{"formula": "In₄AsP₃", "sg": "P4̄3m", "case": "Pt interstitial defect (Ptᵢ), chemically ordered alloy", "xc": "r2SCAN+rVV10", "nearest-neighbour Pt–P distance, charge state +1 [angstrom]": 2.35, "nearest-neighbour Pt–P distance, charge state 0 [angstrom]": 2.41}
{"formula": "Ga₃AlP₄", "sg": "P4̄3m", "case": "Pt on the Ga site (Pt_{Ga}), chemically ordered alloy", "xc": "DFT (r2SCAN)", "remark": "this charge state isn't settled", "nearest-neighbour Pt–P distance, charge state +1 [angstrom]": 2.31, "Δr(Pt) from the lattice site, q = +1 [angstrom]": 0.20, "nearest-neighbour Pt–P distance, charge state 0 [angstrom]": 2.35, "Δr(Pt) from the lattice site, q = 0 [angstrom]": 0.00, "nearest-neighbour Pt–P distance, charge state -1 [angstrom]": 2.33, "Δr(Pt) from the lattice site, q = -1 [angstrom]": 0.17}